Computed values

1. amorphous SiO2 with 4.1 OH per 100 Å² of surface, reaction O-H* + BuCN → O-(BuCN·H)* (BuCN = pentanenitrile), 1.45 nm² cell, gas at 10 Pa: transition-state theory on r²SCAN+rVV10 (remark: this method missed its lab check on sticking probabilities; a lower path may exist; one patch of a glass that a learned potential made; the slab has a lower form) Arrhenius activation energy for reaction from the adsorbed state (250 °C) 1.63 eV, log10(A / s⁻¹) for the reaction from the adsorbed state at 250 °C 12.8, log10(k/s⁻¹) from the adsorbed state at 250 °C -3.0, common logarithm of the rate coefficient for the reverse process (per second) at 250 °C 5.0, log10 of the one-way (forward) rate per site in s⁻¹ at 250 °C, with no reverse reaction -5.8